MgMn2Ge2 (I4/mmm) by r2SCAN -> V/N 17.6 Å³/atom